Computed values

The reaction Si-Si + H2S → Si-SH + H-Si of one molecule with one Si-Si bond in amorphous Si:H at 10 at.% H concentration (cell composition H12Si108) (at one typical 2.29 Å bond, attacked Si bonded to 1 H and 3 Si, leaving Si bonded to 4 Si at 103°, 113° and 123° to the bond) was studied in r2SCAN+rVV10 (remark: this method missed its lab check on reaction energies; a learned potential made the glass; other bonds change too; some cells of the glass have a lower form; the attacked bond doesn't fully break), where its free energy of reaction (each gas at 1 bar, 25 °C) equals 1.81 eV, its free energy of reaction (each gas at 1 bar, 400 °C) equals 2.38 eV and its free energy of reaction (each gas at 1 bar, 900 °C) equals 3.09 eV.
hydrogen atom transfer from adsorbed cyclo[CH2CH2CHCHCH] to the Si/Ti-terminated Ti5Si3(0001) surface to leave adsorbed cyclopentadiene was studied in optB88-vdW//rev-vdW-DF2 (remark: the same calculation in rev-vdW-DF2 missed its lab check; the program warned about an electronic state), where its activation barrier from the adsorbed reactant equals 0.81 eV.
interstitial O near the interface of HfO2 on Si(001) (0.5 Å into the amorphous HfO2 from interface 1, the upper (001) face of Si against HfO2, bonded to 1 Hf + 2 Si at charge 0, bonded to 1 Hf + 1 Si at charge -2, Fermi level at the VBM of Si, against O2 molecules) was studied in DFT-r2SCAN (remark: one site in one model; the defect moves or rebonds away from this site; not converged with the cell's size; not checked against measurements), where its formation energy (charge 0) equals -4.43 eV.
Within ωB97X-D3(BJ), the gas-phase ligand-exchange reaction TiH2F2 + BH3 → TiH3F + BH2F is found to have a Ti-H distance (new bond in the first product) of 1.69 Å, a Ti-H Mayer bond order (new bond in the first product) of 0.97, a Hirshfeld charge on the Ti in the first product of 0.62 e, a B-F distance (new bond in the second product) of 1.32 Å, a B-F Mayer bond order (new bond in the second product) of 1.21 and a Hirshfeld charge on the B in the second product of 0.26 e.